short-circuited NbN(111)/Hf0.5Zr0.5O2(001)/NbN(111) capacitor with a polar Pca2_1 film and Nb-terminated electrodes, 8 cation planes thick, ordered alloy, rock-salt NbN strained to fit the film, abrupt single-domain model, polarization counted from cubic fluorite, polarized from bottom to top, with one O moved from the film's outermost layer into the electrode at the top interface, one per 79 Å², neutral cell; r²SCAN+rVV10 (remark: not checked against measurements; an electrode reconstructed); distance between the vacant site and its nearest Zr neighbour in the relaxed structure: 1.81 Å; distance between the vacant site and its nearest O neighbour in the relaxed structure: 2.54 Å; distance between the vacant site and its nearest Nb neighbour in the relaxed structure: 1.95 Å; distance between the vacant site and its nearest N neighbour in the relaxed structure: 2.91 Å; distance between the vacant site and its nearest Hf neighbour in the relaxed structure: 2.08 Å; distance from the moved O to the nearest Nb after relaxation: 2.19 Å
surface reaction (CH3)2NNH2(ads) → N(CH3)2(ads) + NH2(ads) on NH-covered Ru(0001) (9.8 NH per nm²), 1.02 nm² cell; optB88-vdW//rev-vdW-DF2 (remark: the same calculation in rev-vdW-DF2 missed its lab check on clean surfaces' barriers; the layer rearranges into a higher form than its reference, and a lower one may exist; it binds differently on the clean surface); transition-state energy relative to that on the clean surface, both referenced to the gas phase: 1.45 eV
charge-compensated In-doped HfO2, space group Pbcn (No. 60), 6.25% cation-site doping, 1.56% of O sites vacant, clamped to the polar phase's (001) plane at -2% biaxial strain, in its own lowest orientation, one quasi-random Hf30In2O63 cell; HSE06 on r²SCAN+rVV10 geometries (remark: not checked against measurements); computed bandgap energy (counting any defect levels): 4.85 eV
initially clean W(110) surface with F at a coverage of 4.7 × 10¹⁴ cm⁻², recoil ejection of F from the surface, kick along the outward normal to the F atom, which has 3 F-W bonds to the surface and lies 0.12 Å below the highest atom, 0.85 nm² cell at 0 K, one trajectory after a recoil of 5.452 eV; r²SCAN molecular dynamics; magnetic moment from the spin density inside the F's atomic spheres at a simulation time of 7.45 fs: 0.00 μ_B; magnetic moment from the spin density inside the F's atomic spheres at a simulation time of 16 fs: 0.00 μ_B; magnetic moment from the spin density inside the F's atomic spheres at a simulation time of 24.5 fs: 0.00 μ_B; magnetic moment from the spin density inside the F's atomic spheres at a simulation time of 36.88 fs: 0.33 μ_B; magnetic moment from the spin density inside the F's atomic spheres at a simulation time of 51.63 fs: 0.44 μ_B; magnetic moment from the spin density inside the F's atomic spheres at a simulation time of 64.92 fs: 0.48 μ_B
Si replacing Al near the interface of an amorphous Al2O3 layer on amorphous SiO2, 1.0 Å into the amorphous Al2O3 from interface 2, at a site bonded to 4 O, Fermi level at the VBM of amorphous Al2O3, against Si and fcc Al; r2SCAN meta-GGA (remark: one site in one model; not checked against measurements); formation energy, charge state +1: -1.19 eV
TaN (#187), cleavage along a (10-10) plane decorated with O interstitials, WC-type structure, 2.95 O per nm² or 1 per 4 primitive cells of the plane, neutral cell, cut between atomic planes 1.70 Å apart, with N outermost on one side and Ta on the other; PBEsol on rescaled r²SCAN geometries (remark: not checked against measurements; may be of another magnetic state; the clean faces are a reconstruction, which may need heat to form); segregation energy per O atom from the bulk to the relaxed fracture surface (negative for an embrittler): -2.20 eV; relative shift of the relaxed separation work from the pure-crystal value: -24.9 %; Griffith work of fracture after relaxation (both fracture surfaces together): 3.15 J m-2
α-cristobalite SiO2(101) with 4.9 single silanols per nm², band of the bend of OH bonded to Si (mixed with the Si-O stretch of OH bonded to Si; motion of the slab's own bonds; 4 modes per cell) at the reacting site before the step O-H* + RuCpEt(CO)2 → O-Ru(C5H5)(CO)2* + C2H6, 1.6 nm² cell; r²SCAN+rVV10; contribution of the assigned motion to the band: 61 %
A-La2O3, Al_La-N_O, charge -1, at a 4-fold site of O, C1 but nearly Cs symmetry, local vibrational mode: the 2nd highest of 4, mainly a stretch of O-Al; r2SCAN meta-GGA (remark: its lab check passed, but had no case like this); harmonic wavenumber: 632 cm⁻¹; harmonic vibrational frequency with ¹⁸O substituted for ¹⁶O at an O site 1.82 Å from the defect Al atom: 613 cm⁻¹
gas-phase dissociative electron attachment e⁻ + V(NtBu)H3 → VH3⁻ + NtBu; B2GP-PLYP-D3(BJ)//ωB97X-D3(BJ) (remark: not checked against measurements; the double hybrid and the other functionals disagree); 0 K thermochemical limit for the reaction: 3.78 eV
amorphous In-Ga-Zn oxide (In:Ga:Zn = 3:2:1), Ga atom (bonded to 4 O; 2.70 Å from the defect) at interstitial H (charge -1; as a hydroxyl; nearest metals Ga at 2.3 Å, Zn at 2.6 Å, In at 2.7 Å, Ga at 2.7 Å and Ga at 3.0 Å); HSE06 on r²SCAN geometries (remark: such values missed their lab check; a learned potential made the glass; it may ionize in a larger cell; metals trap two of the electrons, and in HSE06 such forms are almost never as stable as charge +1; the sign means little, as η is near 1); ⁷¹Ga quadrupole coupling C_Q (eQV_zz/h): 14.6 MHz
a-InGaO (In:Ga = 2:1), Ga atom (neighbours O at 1.85, 1.89 and 1.94 Å; H at 1.58 Å; nearest metal In at 3.22 Å; 1.58 Å from the defect) at an O vacancy holding one H (charge +1; as H on metal; the missing O was bonded to 1 In and 2 Ga; nearest metals Ga at 1.9 Å, Ga at 2.5 Å, In at 2.6 Å, In at 2.9 Å and Ga at 3.6 Å); LAK on r²SCAN geometries (remark: such values missed their lab check; a learned potential made the glass); ⁷¹Ga quadrupole coupling C_Q (eQV_zz/h): -24.6 MHz; ηQ: 0.85
otherwise clean Si0.25Ge0.75(001)-2×1, band of the bend of SiH bonded to two Ge and Si (4 modes per cell) at the reacting site before the step H* + H* → H2(g) (at the two atoms of one dimer (Si-H and Si-H)), 2.5 nm² cell; r²SCAN+rVV10; harmonic freq. (intensity-weighted avg.): 613 cm⁻¹; harmonic frequency with H replaced by D: 450 cm⁻¹